Computed values

PBEsol ΔSCF on r²SCAN+rVV10 geometries run on bare monoclinic ZrO2(-111), surface Zr atom (bonded to 6 O, and to Cl of the adsorbate; 1.3 Å below the adsorbate-free surface's top heavy atom) beside the adsorbed product of the step MoO2Cl2 → MoO2Cl* + Cl*, coverage 0.75 per nm² (remark: its lab check passed, but had no case like this; its calibration, in a metal, may not carry over; the product may have lower forms; less sure for a transition metal in a compound) finished: Zr 3d5/2 XPS binding energy referred to the vacuum level of the surface before adsorption and calibrated to a single measured peak = 186.46 eV